Calculated properties

- hexagonal MgYPd [P-62m]: r²SCAN electronic DOS in a window of about ±0.2 eV centered on the Fermi energy 0.757 states/eV per atom
- orthorhombic MnCo2Cu4Pt [Fmm2], constrained to the MnCo2Ni4Pt lattice: r²SCAN electronic DOS in a window of about ±0.2 eV centered on the Fermi energy 0.492 states/eV per atom, spin polarization near E_F -40.61 %, largest single-site spin moment (m_max) 3.777 μB
- Y2Pt3PdSn2 [P3m1]: r2SCAN+SOC electronic DOS in a window of about ±0.2 eV centered on the Fermi energy 0.422 states/eV per atom
- tetragonal AgCu [P4/mmm], -2.25% strain along [110], no Poisson relaxation: r2SCAN+D3(BJ) electronic DOS in a window of about ±0.2 eV centered on the Fermi energy 0.272 states/eV per atom, ⟨v_F⟩ 10.54 10⁵ m/s
- hexagonal PuNi5 [P6/mmm]: PBEsol+SOC (remark: doubtful) electronic DOS in a window of about ±0.2 eV centered on the Fermi energy 2.381 states/eV per atom, largest single-site spin moment (m_max) 0.264 μB, magnitude of the largest atomic orbital magnetic moment 0.845 μB
- NbWO4 [Cmmm]: PBEsol+SOC electronic DOS in a window of about ±0.2 eV centered on the Fermi energy 0.478 states/eV per atom
- orthorhombic Rh3Co4Ni [Pmm2]: r²SCAN electronic DOS in a window of about ±0.2 eV centered on the Fermi energy 0.835 states/eV per atom, spin polarization near E_F -38.43 %, largest single-site spin moment (m_max) 2.046 μB
- orthorhombic V5PtC2 [Immm]: HSE electronic DOS in a window of about ±0.2 eV centered on the Fermi energy 0.546 states/eV per atom
- hexagonal MgCuSe2 [P-6m2]: GGA-PBEsol electronic DOS in a window of about ±0.2 eV centered on the Fermi energy 0.439 states/eV per atom, ⟨v_F⟩ 3.804 10⁵ m/s, shear modulus (VRH average) 14.22 GPa, E_Hill 39.67 GPa, elastic tensor component C11 85.17 GPa, elastic tensor component C12 71.62 GPa
- ZrTaNi2Si4 [P4mm]: r²SCAN electronic DOS in a window of about ±0.2 eV centered on the Fermi energy 0.373 states/eV per atom, spin polarization near E_F -3.35 %, largest single-site spin moment (m_max) 0.424 μB
- Nb4ZnC2As [P-6m2], +1.5% biaxial strain in the (0001) plane: LDA electronic DOS in a window of about ±0.2 eV centered on the Fermi energy 0.340 states/eV per atom
- hexagonal La2Cu2PbSn [P-6m2], (0001) biaxial strain, ε = +1.6%: r²SCAN electronic DOS in a window of about ±0.2 eV centered on the Fermi energy 0.214 states/eV per atom, strain-induced change in total energy 5.681 meV per atom, average in-plane normal stress (+ tensile, − compressive) 2.278 GPa